Simulation summary

orthorhombic Ta2VC3 (Immm, orthorhombic), (001) face, film thickness 13.7 Å by DFT-PBE (remark: doubtful: it includes the strain energy of another functional's geometry) => surface energy 3.41 J/m²
trigonal PdTeSe (P3m1, trigonal), neutral vacant Pd site, supercell of 27 atoms by DFT-PBE => density of states within about 0.4 eV of the Fermi level 0.461 states/eV per atom
CdHg2Te3 (P3m1), As substituting for Te (next to 4 Hg), 1 in 12 by DFT (r2SCAN) => substitution energy 1.02 eV
Y2Sc3N5 (I4/mmm), (110) surface, 9.3 Å film by DFT-PBEsol (remark: doubtful: the gap is so narrow that the bands may be crossed or inverted) => calculated band gap 0.02 eV
triclinic Fe4SbAs3S4 (P1, triclinic) by hybrid DFT (HSE06) (remark: doubtful: it includes the strain energy of another functional's geometry) => energy of mixing from FeSbS and FeAsS in the P21/c structure 21.10 meV/atom
monoclinic FeMoSi2 (P21, monoclinic), (001) face, film thickness 14.0 Å by MACE-MPA-0 (machine-learned potential) => surface energy 2.35 J/m²
rhombohedral GaAlO3 (R-3, rhombohedral), (0001) face, film thickness 4.4 Å by HSE06@PBE => ionization energy 7.20 eV
rhombohedral Al2PBi (R-3m, rhombohedral), Hf incorporated on the Al sublattice, doped with 3.12% hafnium and biaxially strained by -1.2% in the (0001) plane by DFT-PBE => density of states within about 0.4 eV of the Fermi level 0.380 states/eV per atom
rhombohedral ordered GaTe0.5Se0.5 (R3m, rhombohedral), sheet, 3 layers thick by revPBE+D3(BJ) => electron effective mass 0.15 electron masses
orthorhombic FeCoPd2 (Pmmm, orthorhombic), Cu incorporated on the Fe sublattice, 1 out of 8 by MACE-MPA-0 (machine-learned potential) => substitution energy 0.00 eV
rhombohedral Co3PdGeSi3 (R3, rhombohedral) by DFT-PBEsol (remark: doubtful: the average over energy may be far from the value at the Fermi level itself, and can even change the other way) => density of states within about 0.4 eV of the Fermi level 0.370 states/eV per atom
hexagonal ordered Hf0.5Zr0.5N (P-6m2, hexagonal) by DFT-PBE => density of states within about 0.4 eV of the Fermi level 0.248 states/eV per atom
tetragonal ordered Hf2Al0.25Ga0.75 (P422, tetragonal) by RPBE => density of states within about 0.4 eV of the Fermi level 0.939 states/eV per atom
monoclinic TiSnSe4 (P2/m, monoclinic) by PBE+D3(BJ) => mean spacing of the layers 5.798 Å
YNbO4 (P21) by DFT-PBE => hole mass (harmonic mean over directions) 1.998 m_e
Sc3In2N5 (C2/m), Hf substituting for Sc (site 1 of 2), 1 in 9 by DFT-PBEsol => lattice constant a 10.62 Å, lattice constant b 3.228 Å, lattice constant c 7.898 Å, mean distance from the doped site to its 6 nearest neighbours 2.215 Å, change in volume per atom 0.224 %
MoGeSi (I4mm), (110) surface, 11.4 Å film by DFT-PBE => density of states within about 0.2 eV of the Fermi level 0.516 states/eV per atom
orthorhombic ordered Ge0.5Si0.5O2 (Cmmm, orthorhombic), (010) face, film thickness 9.2 Å by HSE06@PBE => electron affinity 4.82 eV
tetragonal Li2LuCl5 (I4/m, tetragonal), (100) face, film thickness 4.0 Å by HSE06@PBE => calculated smallest direct gap 3.661 eV
Ga3AlSb4 (Cm), Mg substituting for Al (site 1 of 2), 1 in 4 by DFT-PBEsol => lattice constant a 14.28 Å, lattice constant b 8.646 Å, lattice constant c 10.33 Å, mean distance from the doped site to its 4 nearest neighbours 2.739 Å, change in volume per atom 0.699 %
orthorhombic Hf2ZrMoO8 (Amm2, orthorhombic) by revTPSS => calculated widest gap near the Fermi level 1.195 eV, calculated gap between filled and empty levels 0.972 eV
zircon-type HfSiO4, (110) face, film thickness 4.6 Å by PBE0@PBE => ionization energy 9.51 eV
orthorhombic Sc3InAlN5 (Imm2, orthorhombic), (010) face, film thickness 4.5 Å by DFT-PBEsol => ionization energy 4.01 eV
monoclinic ZrTaMoWSi8 (P2, monoclinic) by DFT-PBE (remark: doubtful: it includes the strain energy of another functional's geometry) => energy of mixing from ZrTaW2Si8 and ZrTaMo2Si8 in the C222 structure -0.360 meV/atom
orthorhombic Ga3PSb2 (Imm2, orthorhombic) by DFT-PBE => lattice constant a 4.229 Å, lattice constant b 12.67 Å, lattice constant c 5.964 Å, density 5.026 g/cm³, mean distance to the nearest neighbour 2.493 Å, shortest distance between two atoms 2.391 Å
orthorhombic Rb2Pd3Se4 (Fddd, orthorhombic), (010) face, film thickness 11.1 Å by PET-OMAD-S (machine-learned potential) => surface energy 0.69 J/m²
In3GaO6 (R3), Ge substituting for Ga, 1 in 4 by DFT-PBE => lattice constant a 5.468 Å, lattice constant c 14.47 Å, mean distance from the doped site to its 6 nearest neighbours 1.980 Å, change in volume per atom 0.714 %
tetragonal BTaO4 (I41/amd, tetragonal), (110) face, film thickness 8.8 Å by HSE06@PBE => ionization energy 9.23 eV
monoclinic Ta2W3Ge5Si5 (Cm, monoclinic), neutral vacant Si site (next to 1 Ge, 4 Si, 4 Ta and 1 W), supercell of 45 atoms by DFT-PBE => density of states within about 0.4 eV of the Fermi level 0.302 states/eV per atom
orthorhombic BiPO4 (Cmcm, orthorhombic), (001) face, film thickness 3.6 Å by DFT-PBEsol => surface energy 0.39 J/m²
cubic ordered PtAl1.5Ga0.5 (Pn-3m, cubic) by MACE-MPA-0 (machine-learned potential) => volume 17.5 Å³ per atom
tetragonal Ni2MnGa (I4/mmm, tetragonal), (100) face, film thickness 7.5 Å by DFT (LDA) => density of states within about 0.2 eV of the Fermi level 0.721 states/eV per atom, spin polarisation near the Fermi level -8.64 %, largest spin moment on one atom 4.177 μB